PBEsol+D3 run on triclinic Na2LiH3I2ClBr3 (space group P1) (remark: doubtful: it includes the strain energy of another functional's geometry) finished: mixing enthalpy with respect to Cm Li3H3I2ClBr3 and Cm Na3H3I2ClBr3 = 1.338 meV/atom
DFT-PBEsol run on triclinic NaLi2H3I2ClBr3 (space group P1) (remark: doubtful: the cell and its end members may not have kept one structure) finished: mixing enthalpy with respect to Cm Li3H3I2ClBr3 and Cm Na3H3I2ClBr3 = 1.408 meV/atom